According to LDA (VWN), In<sub>Ti</sub> in L12 Ir<sub>3</sub>Ti (site fraction 1/8) has an electronic density of states near the Fermi level (within about 0.4 eV) of 0.777 states/eV per atom.

According to HSE06 hybrid DFT, Se<sub>As</sub> (site 4 of 8) in ordered In<sub>0.375</sub>Ga<sub>0.25</sub>Al<sub>0.375</sub>As (Cm) (site fraction 1/24) has a computed max. energy gap near E<sub>F</sub> of 0.520 eV and a computed energy gap between occupied and unoccupied states of 0.000 eV.

According to r2SCAN meta-GGA, a (110) slab of AgAu<sub>4</sub> (C2/m) (10.3-Å-thick slab) has an electronic density of states near the Fermi level (within about 0.2 eV) of 0.249 states/eV per atom.

According to EAM (force field), Ni<sub>3</sub>PdFe (P-1) has a G<sub>Hill</sub> of 50.11 GPa, a Hill Young's modulus E<sub>H</sub> of 135.0 GPa, a VRH Poisson's ratio of 0.347, a polycrystalline longitudinal sound velocity of 4.771 km s⁻¹, a shear sound speed (polycrystalline) of 2.309 km s⁻¹ and a Debye temperature from elastic constants of 337.9 K.